First-principles data

Task: estimate the r2SCAN result for S at the (101̄3)[12̄10] symmetric tilt grain boundary in hcp Ru (solute in place of Ru, solute density per area 4.5 nm⁻²).
Answer: shortest S-Ru distance 2.33 Å, shortest S-S distance 2.70 Å, Bader charge of the S solute -0.50 e and expansion normal to the boundary, relative to the clean one -0.12 Å